| crystal | case | functional | mean energy of adsorption per adsorbed species at 0.8 nm⁻² (more negative = stronger binding, zero = unbound) [eV] | mean energy of adsorption per adsorbed species at 3.4 nm⁻² (more negative = stronger binding, zero = unbound) [eV] | mean energy of adsorption per adsorbed species at 5.0 nm⁻² (more negative = stronger binding, zero = unbound) [eV] | mean energy of adsorption per adsorbed species at 6.7 nm⁻² (more negative = stronger binding, zero = unbound) [eV] | mean energy of adsorption per adsorbed species at 8.4 nm⁻² (more negative = stronger binding, zero = unbound) [eV] | mean energy of adsorption per adsorbed species at 10.1 nm⁻² (more negative = stronger binding, zero = unbound) [eV] |
|---|---|---|---|---|---|---|---|---|
| adsorbed NO on the (100) surface of iridium | lateral cell area: 1.19 nm² | r²SCAN+rVV10//rev-vdW-DF2 | -2.65 | -2.69 | -2.65 | -2.63 | -2.59 | -2.56 |